DFT results

[hybrid DFT (HSE06)] (001)-oriented Rh6Ti5V surface [No. 71], film 12.1 angstroms in thickness: WF = 4.31 eV
[DFT (PBEsol)] (100)-oriented Cu2MgMnS4 surface [No. 121], film 10.6 angstroms in thickness: WF = 5.10 eV
[DFT (r2SCAN)] HfSe3, I_Se (3-fold site) in a sheet, substitution level 1/48: WF = 5.42 eV
[TM] (10-10)-oriented C3HfZr2 surface [No. 164], film 8.5 angstroms in thickness: WF = 3.62 eV
[DFT-LDA] (11-20)-oriented Ag2Ca4GaIn surface [No. 166], film 5.2 angstroms in thickness: WF = 2.32 eV
[DFT (PBEsol)] (100)-oriented AgPd8Zn2 surface [No. 12], film 19.6 angstroms in thickness: WF = 4.79 eV
[DFT (r2SCAN)] LaGa2Si2 [P-3m1], (10-11) surface, 13.0 Å film: WF = 3.76 eV
[optB88-vdW] (110)-oriented GePtSn surface [No. 216], film 6.6 angstroms in thickness: WF = 4.43 eV
[hybrid DFT (HSE06)] (110)-oriented GeMn2Ta surface [No. 225], film 8.3 angstroms in thickness: WF = 4.36 eV
[DFT (PBEsol)] (110)-oriented Ca2InPd surface [No. 123], film 9.9 angstroms in thickness: WF = 3.08 eV
[TM] Sc2GaSn3 [I41/amd], (001) surface, 15.1 Å film: WF = 4.07 eV
[DFT (PBEsol)] GaMg2PtSr, (100)-oriented film, film thickness ~9 Å: WF = 3.43 eV
[r2SCAN+rVV10] (101)-oriented Fe2Hf3In surface [No. 123], film 11.7 angstroms in thickness: WF = 3.78 eV
[hybrid DFT (HSE06)] MgSr2Zn, (110)-oriented film, ≈14-Å-thick layer with the outermost Zn substituted by Cd, indices in the ordered crystal's lattice basis: WF = 2.77 eV
[hybrid DFT (HSE06)] (110)-oriented Hf4N5Ti surface [No. 87], film 10.0 angstroms in thickness: WF = 2.57 eV
[SOGGA] La4Mg3Sc, (110)-oriented film, film thickness ~11 Å: WF = 2.98 eV